Simulation summary

compound	space group	functional	result
Ba$_{4}$Nb$_{12}$O$_{19}$	Cmmm	r2SCAN meta-GGA	calculated VBM–CBM gap 0.0 eV
CsRu$_{2}$P$_{2}$	I4/mmm	r2SCAN meta-GGA	mean atomic volume 23 A^3/atom